compound, system, functional, remark, classical hole capture barrier at charge -2 from the configuration coordinate diagram [eV]
AlN, "defect pair of an aluminum vacancy and silicon substituting for aluminum, total magnetic moment 1 μB for q = -1 and 0 μB for q = -2, metastable configuration at q = -1", DD-r²SCAN, "from an extrapolated curve; such barriers missed their lab check, and real ones can be far lower", 1.92